Computed values

Calculations on the reaction HfCl4 → HfCl3* + Cl* at a full inhibitor layer of acetone (bound by acetone → C3H5O* + ½ H2; 4.7 per nm²) on bare W(110) (1.48 nm² cell, gas at 10 Pa) with transition-state theory on optB88-vdW//r²SCAN+rVV10 (remark: not checked against measurements; from a constrained structure, not a true saddle; the top may be a constrained point on the way into the layer; with estimated vibrations) yield a log10 of the rate constant from the adsorbed state in s⁻¹ at 250 °C of 8.3.

With transition-state theory on rev-vdW-DF2//r²SCAN+rVV10, we obtain for the reaction O-H* + HfCpCl3 → O-HfCl3* + CpH (HfCpCl3 = trichloro(cyclopentadienyl)hafnium) at a full inhibitor layer of acetylacetone (enol) (bound by Hacac + OH* → C5H7O2* + H2O; 3.3 per nm²) on amorphous HfO2 with 6.7 OH per nm² (1.19 nm² cell, gas at 10 Pa) (remark: not checked against measurements; a surface atom is drawn up, over an unknown barrier; an unconfirmed saddle; one patch of a glass that a learned potential made; with estimated vibrations) a log10 of the rate constant from the adsorbed state in s⁻¹ at 250 °C of -8.5.

With transition-state theory on rev-vdW-DF2//r²SCAN+rVV10, we obtain for the reaction Ru(tmm)(CO)3 → Ru(tmm)(CO)3* (between the inhibitors; Ru(tmm)(CO)3 = tricarbonyl(trimethylenemethane)ruthenium) at a full inhibitor layer of (dimethylamino)dimethyl(octyl)silane (bound by SiMe2(nOct)(NMe2) → SiC12H28N* + ½ H2; 1.9 per nm²), less one molecule per cell, on clean Ru(0001) (1.57 nm² slab cell, gas phase at 10 Pa) (remark: not checked against measurements; from a constrained structure, not a true saddle; the reference layer relaxed to a lower form; the top may be a constrained point on the way into the layer; with estimated vibrations) a log10 of the rate constant from the adsorbed state in s⁻¹ at 250 °C of 11.7.

With transition-state theory on optB88-vdW//r²SCAN+rVV10, we obtain for the reaction Si(NCO)4 → Si(NCO)3* + NCO* at a full inhibitor layer of butanethiol (bound by BuSH → C4H9S* + ½ H2; 5.9 per nm²) on clean Mo(110) (1.54 nm² slab cell, gas phase at 10 Pa) (remark: not checked against measurements; from a constrained structure, not a true saddle; its electronic state is in doubt; the inhibitors move aside, over an unknown barrier; the top may be a constrained point on the way into the layer; with estimated vibrations) a log10 of the rate constant from the adsorbed state in s⁻¹ at 250 °C of -22.4.

Calculations on the reaction [C6H6N]* + MoO2Br2 → Br* + [C6H6N]MoO2Br at a full inhibitor layer of aniline (bound by aniline + OH* → C6H6N* + H2O; 4.5 per nm²) on amorphous Al2O3 film surface with an areal OH density of 7.2/nm² (1.11 nm² slab cell, gas phase at 10 Pa) with transition-state theory on optB88-vdW//r²SCAN+rVV10 (remark: not checked against measurements; from a constrained structure, not a true saddle; one patch of a glass that a learned potential made; the slab has a lower form; the top may be a constrained point on the way into the layer; with estimated vibrations) yield a log10 of the rate constant from the adsorbed state in s⁻¹ at 400 °C of -0.2.

With transition-state theory on rev-vdW-DF2//r²SCAN+rVV10, we obtain for the reaction [C4H12NSi]* + Mo(MeCp)(CO)2(NO) → [C4H12NSi]Mo(MeCp)(CO)(NO)* + CO (Mo(MeCp)(CO)2(NO) = dicarbonyl(methylcyclopentadienyl)(nitrosyl)molybdenum) at a full inhibitor layer of bis(dimethylamino)dimethylsilane (bound by SiMe2(NMe2)2 + H* → SiC4H12N* + C2H7N; 2.1 per nm²) on amorphous SiO2 with 4.1 OH per nm² (1.45 nm² cell, gas at 10 Pa) (remark: not checked against measurements; an unconfirmed saddle; one patch of a glass that a learned potential made; the slab has a lower form; with estimated vibrations) a log10 of the rate constant from the adsorbed state in s⁻¹ at 250 °C of -4.8.

With transition-state theory on rev-vdW-DF2//r²SCAN+rVV10, we obtain for the reaction MoCl5 → MoCl5* (between the inhibitors) at a full inhibitor layer of 1,2-ethanedithiol (bound by ethanedithiol → C2H5S2* + ½ H2; 3.4 per nm²) on clean TiN(100) (1.78 nm² slab cell, gas phase at 10 Pa) (remark: not checked against measurements; from a constrained structure, not a true saddle; its electronic state is in doubt; the adsorbed precursor is ionized, so this holds only at about one per cell; the inhibitors move aside, over an unknown barrier; the reference layer relaxed to a lower form; the top may be a constrained point on the way into the layer; with estimated vibrations) a log10 of the rate constant from the adsorbed state in s⁻¹ at 400 °C of 8.2.

With transition-state theory on optB88-vdW//r²SCAN+rVV10, we obtain for the reaction N-H* + RuCp2 → N-Ru(C5H5)* + CpH (RuCp2 = bis(cyclopentadienyl)ruthenium) on Si-H/NH-terminated β-Si3N4(0001) (6.0 and 6.0 nm⁻², respectively) (1.50 nm² slab cell, gas phase at 10 Pa) (remark: r2SCAN+rVV10 missed its lab check on sticking probabilities; with estimated vibrations) a log10 of the rate constant from the adsorbed state in s⁻¹ at 250 °C of -14.8.

With transition-state theory on rev-vdW-DF2//r²SCAN+rVV10, we obtain for the reaction Ru(EtCp)2 → Ru(EtCp)* + EtCp* (Ru(EtCp)2 = bis(ethylcyclopentadienyl)ruthenium) on clean Cu(100) (1.01 nm² slab cell, gas phase at 10 Pa) (remark: this method missed its lab check on sticking probabilities; crowded by its periodic images; with estimated vibrations) a log10 of the rate constant from the adsorbed state in s⁻¹ at 250 °C of -4.7.

With transition-state theory on HSE06-D3(BJ)//r²SCAN+rVV10, we obtain for the reaction Si-H* + MoOCl4 → Si-Cl* + MoHOCl3 on Si(110), with one H on each top Si atom (1.25 nm² cell, gas at 10 Pa) (remark: r2SCAN+rVV10 missed its lab check on sticking probabilities; an electron probably moves on adsorption; its electronic state is in doubt; the path was followed in a higher electronic state; with estimated vibrations) a log10 of the rate constant from the adsorbed state in s⁻¹ at 250 °C of 0.0.